DFT results

ordered ScCo₂Sn₀.₅Ge₀.₅ in #129, on the lattice of Sc2Ir4SnGe; HISS; calculated band gap 0.00 eV
Nb₉AsO₂₅ in #85; HSE06; V/N 13.4 Å^3/atom
calcium pyroniobate (Ca₂Nb₂O₇) in #12, -1% biaxial strain in the (001) plane; PBEsol; strain energy per atom 1.383 meV atom⁻¹; mean in-plane stress (negative in compression) -1.299 GPa
NbScBa₂O₆ in #38, -1.5% biaxial strain in the (010) plane; PBEsol (remark: doubtful); average high-frequency dielectric constant 5.223; n_avg (long-wavelength limit, mean over directions) 2.285
MnPt₅ in #123; r2SCAN (remark: not the ground state); V/N 15.1 Å^3/atom
ordered Ba₀.₅Sr₀.₅NiZnGe₂ in #21; SCAN+rVV10; N(E) within ~0.2 eV of EF 0.468 states/eV per atom
IrSeF in P3m1; DD-PBE0; calculated band gap 1.94 eV
Al₃Zr₂ in #43, -1% biaxial strain in the (001) plane; rVV10; N(E) within ~0.2 eV of EF 0.570 states/eV per atom; strain energy per atom 2.715 meV atom⁻¹; mean in-plane stress (negative in compression) -2.457 GPa
LiCsTeBr₄Cl₂ in #5, at 2 GPa; PET-OMAD-S (machine-learned potential); V/N 31.4 Å^3/atom
SnInCu in #99, at 2 GPa; PET-OMAD-S (machine-learned potential); V/N 19.7 Å^3/atom
Mn2PtIn3 in P4/mmm, on the lattice of Mn2NiIn3; LDA; N(E) within ~0.2 eV of EF 0.677 states/eV per atom; spin polarisation of the electronic states near the Fermi level -4.75 %; highest spin moment of any atom 2.988 μ_B
Pt₂RhFe₅ in #139; MACE-MPA-0 (machine-learned potential); lowest optical-branch frequency at the BZ center (negative for an imaginary mode) 57.96 cm^-1